Computed values

Measurements on BaTiO3 (P4mm) find an electron mass of 6.5 m_e (n-type). tetragonal BaTiO3 (P4mm) (+1.6% uniaxial strain along [001]) was studied in DFT-PBEsol (remark: doubtful), where its me* equals 0.65 m₀.

Within DFT-PBEsol, rhombohedral AlInO3 (R3) (+2.25% biaxial strain in the (0001) plane) is found to have a me* of 0.25 m₀.